First-principles data

At the rev-vdW-DF2 level, the reaction Co(acac)* → Co* + acac* on Si-terminated CoSi2(111) (acac: acetylacetonate) (remark: the barrier may be too low, as DFT didn't follow the whole path) shows a Co-O distance in the transition state (breaking bond) of 3.10 Å, a magnitude of the transition state's imaginary frequency (rigid slab) of 19 cm-1, a net Bader charge on the adsorbate in the transition state of -0.99 e and a zero-point correction to the forward barrier of -0.03 eV.